With VASP (PBEsol), we obtain for SnO, doped with 10^20.2 cm⁻³ Tl, grown at 500 °C with anion share 1 a log₁₀ of the valence-band hole concentration in cm⁻³ of 20.21, an E_A − E_V of 0.0606 eV, a log₁₀ of the charge carried by compensating defects in e per cm³ of 15.28 and a dopant supersaturation of 0.156 eV.
Calculations on a solid solution of 30 mol% WS2 in WSe2, Ta-doped at a level of 10^20.62 cm⁻³, grown under hydrogen (10^−4 bar, 1100 °C, anion share 0.7) and thermally annealed at 550 °C with HSE06 defect energies with mass action (remark: hydrogen from H2 or its compound with the anion, whichever gives it the lower chemical potential) yield a log₁₀ of the valence-band hole concentration in cm⁻³ of 20.62, a log₁₀ of the solute saturation concentration in cm⁻³ of 20.93 and a dopant supersaturation of -0.215 eV.